Simulation summary

Task: estimate the GGA-PBE result for a sheet of Al2GeI2.
Answer: DOS within ~0.4 eV of EF 0.238 states/eV per atom

Task: estimate the GFN1-xTB (tight binding) result for a neutral missing selenium atom (site 2 of 3) in WNbSSe3 in P3m1 (24 atoms/cell).
Answer: DOS within ~0.4 eV of EF 0.613 states/eV per atom

Q: What does PET-OMat-S (machine-learned potential) give for a substitutional tin impurity at the gallium site in GaSb-I (1 of 16 replaced)?
A: The substitutional energy is 0.58 eV.

Q: What does GGA-PBEsol give for Nb2SnS (niobium tin sulfide) in Imm2?
A: The mean atomic volume is 18.0 Å³/atom.

Task: estimate the LDA result for ZnAl6 in R-3m.
Answer: DOS within ~0.4 eV of EF 0.376 states/eV per atom

Q: What does HSE06@PBE give for the (10-10) surface plane of NaBaP (sodium barium phosphide) in P-62m (film 13.6 angstroms in thickness)?
A: The theoretical E_gap is 1.19 eV.

Q: What does WC give for an ordered Ta0.5Nb0.5P(010) slab in Pc (film 9.4 angstroms in thickness)?
A: The electron work function is 3.93 eV.

Q: What does HSE give for MgAl2N2 in R-3m?
A: The theoretical E_gap is 1.37 eV.